We ran r2SCAN+rVV10 on the etch step (*N)2(*NH)SiF + HF(g) + H2O(g) → (*N)(*NH)SiF2 + *NH + H2O(g) (HF breaking the Si-N back bond (to *N), with H2O as the proton's relay) on β-phase Si$_3$N$_4$(0001) with mixed surface termination, 6.0 OH plus 6.0 NH per nm² (1.50 nm² cell) (remark: this method missed its lab check on barriers; the surface is metastable, as it has a lower form) and found that its activation energy from the adsorbed state is 1.20 eV, its relative energy of the transition state, with the separated reactants as zero is 0.01 eV and its E$_a$,rev (from the adsorbed products) is 0.69 eV.

We ran ωB97M-V//r2SCAN+rVV10 on the etch step (*O)Si(OH)3 + H2O(g) → *OH + Si(OH)4(g) (H2O breaking the last Si-O back bond, with a neighbouring group of the surface as the proton's relay; once the site has reacted with 1 H2O) on amorphous SiO$_2$ with an OH coverage of 4.1 nm⁻² (at a site where one Si atom starts bonded to O at 1.61, O at 1.62, O at 1.63, O at 1.64 Å, 1.45 nm² cell) (remark: r2SCAN+rVV10 missed its lab check on barriers; one patch of a glass that a learned potential made; one site of one small amorphous model; the surface is metastable, as it has a lower form) and found that its activation energy from the adsorbed state is 1.35 eV, its relative energy of the transition state, with the separated reactants as zero is 0.76 eV, its E$_a$,rev (from the adsorbed products) is 1.24 eV and its E$_a$,overall (largest rise from any state to a later one, incl. desorption) is 1.37 eV.

We ran rev-vdW-DF2//r2SCAN+rVV10 on the reaction HfCl4 → HfCl3* + Cl* (dissociative adsorption) on uncovered Cu$_2$O(111) surface (1.24 nm² cell) (remark: r2SCAN+rVV10 missed its lab check on barriers; the reference surface relaxed to a lower form) and found that its activation energy from the adsorbed state is 0.19 eV, its ΔE‡ measured from the infinitely separated reactants is -2.52 eV, its E$_a$,rev is 0.21 eV and its overall activation energy, largest rise from any state to a later one is 0.19 eV.

We ran HSE06-D3(BJ)//r2SCAN+rVV10 on the reaction Ge-H* + SiH2Cl2 → Ge-Cl* + SiH3Cl on germanium (100) surface, 2×1 dimer reconstruction, with one hydrogen atom on each dimer atom (1.28 nm² cell) (remark: r2SCAN+rVV10 missed its lab check on barriers) and found that its activation barrier from the adsorbed state is 1.34 eV and its transition-state level, with the zero of energy at the separated reactants is 0.90 eV.